Computed values

hexagonal ordered W$_{0.5}$Mo$_{0.5}$Se$_2$ in P$\bar{6}$m2 was studied in hybrid DFT (HSE06), where its HSE06 hole complexity factor equals 2.4, its HSE06 density-of-states hole mass m$_{dh}$ equals 0.99 mₑ, its hole mass m$_h$ along the lowest-mass direction with the HSE06 hybrid functional equals 0.37 mₑ, its smallest HSE06-calculated vertical energy distance from the hole band to the next band near the VB edge equals 0.34 eV, its assured N$_v$*K* for holes (HSE06) equals 2.4 and its assured hole DOS mass m$_{dh}$ calculated with the HSE06 hybrid functional equals 0.99 mₑ.
chalcopyrite ZnSiAs2 in I-42d (carriers: both) was studied in a calculation of masses (PBEsol's bands fitted to HSE06's, with spin-orbit coupling), where its HSE06 hole complexity factor equals 0.90, its assured N$_v$*K* for holes (HSE06) equals 0.9 and its smallest HSE06-calculated vertical energy distance from the hole band to the next band near the VB edge equals 0.05 eV.